DFT results

YCrO3 [R-3c] by r2SCAN+U => NN Cr–O separation 1.96 Å, NN Y–O separation 2.21 Å
Mn5Ir [C2/m] by r2SCAN => 3d-projected local density of states at the Fermi level per eV per manganese atom 0.49, 5d-projected local density of states at the Fermi level per eV per iridium atom 0.22
Ac2AuIrO8 [P-1] by r2SCAN => formation energy relative to the convex hull 60 meV/atom, E_coh per atom 5.22 eV/atom, volumetric mass density 9.39 g/cm3, formation enthalpy with spin-orbit coupling -1.874 eV/atom
triclinic TiBr₃ [P-1] by r2SCAN+U+rVV10 => in-plane m_h* 8.9 m_0, DOS effective mass m*_DOS (holes) 8.7 m_0, N_v at 300 K 6.4e+20 cm^-3, separation of the two highest valence bands in the VBM spin channel 0.02 eV, ΔE to VB top of opposite spin 0.98 eV
monoclinic Sr₃Sc₂Bi₄ [C2/m] by r2SCAN+rVV10 => NN Sc–Bi separation 2.86 Å, NN Sr–Bi separation 3.32 Å
Fr2EuInI6 [Fm-3m] by r2SCAN+rVV10 => D(E_F) with spin-orbit interaction 0.58 per eV per atom
tetragonal Ni₈In [I4/mmm] by r2SCAN => fractional change in magnetic moment per fractional change in volume 2.38, bulk modulus B 185 GPa
tetragonal LiCuIn₂Te₄ [I-4] by r2SCAN+rVV10 => enthalpy of formation -0.53 eV/atom